{"compound": "ferroelectric LiNbO3", "system": "P in an interstitial position (P_i)", "method": "r2SCAN with HSE06 band edges + a polaron self-interaction correction", "remark": "a lower state may be missing; such peaks were too low in GaN", "PL band maximum ħω_max for radiative capture of a VBM hole in charge state +2 [eV]": 3.64}
{"compound": "zinc-blende AlP", "space_group": "F-43m", "system": "Ru-on-Al substitution (Ru_Al)", "method": "r2SCAN with HSE06 band edges", "remark": "such peaks were too low in GaN", "PL band maximum ħω_max for radiative capture of a VBM hole in charge state 0 [eV]": 1.02}